Simulation summary

NaMoSi₂O₆ (space group C2/c, #15); r2SCAN+U; splitting between the top valence band and the next same-spin band 0.04 eV
Sr₂TaMoO₆ (space group Fm3̄m, #225); r2SCAN+U; splitting between the top valence band and the next same-spin band 0.46 eV
Na2Ni2ZrS4 (space group P-1); r2SCAN meta-GGA; splitting between the top valence band and the next same-spin band 0.22 eV
RuNb₃(PO₄)₆ (space group R3, #146); r2SCAN meta-GGA; splitting between the top valence band and the next same-spin band 0.00 eV; magnitude of the VBM offset between spin channels 0.40 eV